Computed values

monolayer of Ga2S2Se adopting the α-In2Se3 structure, layer sequence Se–Ga–S–Ga–S from top to bottom, polarization-flipped form with the fourfold metal on top, at the lattice of the polar form with the fourfold metal at the bottom by r²SCAN+rVV10 (remark: not checked against measurements) => energy relative to the polar form 29.50 meV per 5-atom cell, electrostatic potential step (vacuum above minus below) 1.712 V